pyrite-type LiO₂(0 0 1) slab, d_slab = 7.2 Å
functional: HSE06 hybrid DFT
remark: doubtful: it includes the strain energy of another functional's geometry
surface formation energy: -0.4 J/m²

Br₆CsSbSn(112̄0) slab in P312, d_slab = 11.2 Å
functional: N12-SX
valence band maximum below the vacuum level: 6.7 eV

RbAuHgS2 in P-1
functional: r2SCAN meta-GGA
calculated width of the largest electronic gap close to E_F: 1.793 eV
calculated occupied-unoccupied gap: 1.793 eV

famatinite Cu₃S₄Sb in I4̄2m, point defect Au_Sb, substitution level 1/4
functional: r2SCAN+D4
electronic DOS in a window of about ±0.4 eV centered on the Fermi energy: 0.369 states/eV per atom

MoCr4 in I4/m
functional: r2SCAN meta-GGA
cell length a: 6.495 Å
unit-cell parameter c: 2.908 Å

BrCa₄IN₂(112̄0) slab in R3̄m, d_slab = 5.6 Å
functional: r2SCAN meta-GGA
surface formation energy: 0.8 J/m²

Cd₆CuInO₈ in P4̄2m, point defect Na_Cd (site 3 of 3), substitution level 1/12
functional: N12
electronic DOS in a window of about ±0.4 eV centered on the Fermi energy: 0.243 states/eV per atom
spin polarization near E_F: -51.21 %
M_tot per cell: 1.314 μ_B
maximum local spin moment: 0.399 μ_B

Si₃Ta₅ in Fmmm, point defect Bi_Si (9-fold site), substitution level 1/12
functional: HSE06 hybrid DFT
electronic DOS in a window of about ±0.4 eV centered on the Fermi energy: 0.330 states/eV per atom

ordered Si₂.₅Ge₁.₅C in Cm
functional: PET-OMAD-S (machine-learned potential)
transverse acoustic velocity v_T in polycrystalline form: 4.123 km s⁻¹
elastic Debye temperature θ_D: 537.1 K

F₆GeTl₂ in Fm3̄m
functional: HSE06 hybrid DFT
calculated width of the largest electronic gap close to E_F: 6.013 eV
calculated occupied-unoccupied gap: 6.013 eV

Ag₂Au₅Mg in C2/m
functional: HSE06 hybrid DFT
electronic DOS in a window of about ±0.4 eV centered on the Fermi energy: 0.239 states/eV per atom

Sc3Au2Ga4 in C2/m
functional: r2SCAN meta-GGA
electronic DOS in a window of about ±0.2 eV centered on the Fermi energy: 0.465 states/eV per atom

P₂Rh₅Sc₂ in P4/mmm, point defect P_Rh× (14-fold site), 36-atom cell, chemical potentials of the pure elements
functional: PET-OMat-S (machine-learned potential)
E_form: -0.1 eV

Co₃Fe₆Ni₃Pt₂ in Amm2
functional: EV93
electronic DOS in a window of about ±0.4 eV centered on the Fermi energy: 0.906 states/eV per atom
spin polarization near E_F: -65.95 %
maximum local spin moment: 2.822 μ_B

InLuSc₂Se₈Tl₄ in C2/m
functional: HSE12
calculated bandgap energy: 0.2 eV

LuO₃Y in R3c, point defect Y_Lu×, 30 atoms per supercell
functional: HSE06 hybrid DFT
calculated width of the largest electronic gap close to E_F: 6.055 eV
calculated occupied-unoccupied gap: 6.055 eV

β-AuTi₃ in Pm3̄n, point defect Mn_Ti, substitution level 1/24
functional: HISS
spin polarization near E_F: -5.49 %
M_tot per cell: 4.477 μ_B
maximum local spin moment: 4.208 μ_B

GeSi₃TiZr in C222₁, point defect Vac_Zr×, 36 atoms per supercell
functional: r2SCAN meta-GGA
maximum atomic displacement in the host lattice: 0.290 Å

CoTi₂, (001)-oriented film, ~10 Å thick ({100} of the parent cubic lattice), outermost Ti replaced by V
functional: PBEsol+SOC
magnetic moment per atom: 0.8 μ_B/atom

Ba₃Ge₄In₂ in C2/m, point defect Sb_Ge (next to 3 In), substitution level 1/12
functional: vdW-DF2
electronic DOS in a window of about ±0.4 eV centered on the Fermi energy: 0.299 states/eV per atom

AgPt₉Y₂ in P4/mmm, point defect Pt_Y×, 24-atom cell, chemical potentials of the pure elements
functional: HSE06 hybrid DFT
remark: doubtful: it includes the strain energy of another functional's geometry
E_form: 4.9 eV

CaHSBr in P63mc, (11-20) surface, 6.5 Å film
functional: DFT-LDA
remark: doubtful: it includes the strain energy of another functional's geometry
surface formation energy: 0.4 J/m²

Cr₂Hf in Fd3̄m, point defect Vac_Cr×, supercell size: 24 atoms, chemical potential limit: Hf-rich
functional: mBEEF
E_form: 3.5 eV

AuCa₄Mg in F4̄3m, point defect Cu_Mg, substitution level 1/4
functional: DFT (PBEsol)
electronic DOS in a window of about ±0.4 eV centered on the Fermi energy: 0.920 states/eV per atom

CoRu₅ in R32, point defect Vac_Co×, 24 atoms per supercell
functional: DFT-LDA
electronic DOS in a window of about ±0.4 eV centered on the Fermi energy: 1.016 states/eV per atom

Rb₃S₂Se₂Ta in Fmm2
functional: DFT (PBEsol)
E_f: -1.2 eV/atom

NaAuC2 in P4/mmm
functional: SOGGA
calculated bandgap energy: 0.9 eV

I₃RbZn(0 0 1) slab in C2/m, d_slab = 5.8 Å
functional: r2SCAN meta-GGA
calculated direct gap E_g,dir: 4.142 eV

Rh3Pt5 in I4/mmm, Ni substituting for Pt (next to 6 Pt and 6 Rh), 1 in 20
functional: DFT (PBEsol)
remark: doubtful
M_tot per cell: 1.667 μ_B

Ag₄GaSn in C2/m, point defect Snᵢ×, 24-atom cell, chemical potentials of the pure elements
functional: DFT-LDA
remark: doubtful: it includes the strain energy of another functional's geometry
E_form: 0.6 eV

AgAl₄CuNi in Pm
functional: HSE06 hybrid DFT
mean atomic volume: 14 A^3/atom

B₂GeLa₃Rh₉ in P3̄m1, point defect Vac_B×, 30-atom cell, chemical potentials of the pure elements
functional: DFT (PBEsol)
E_form: 1.4 eV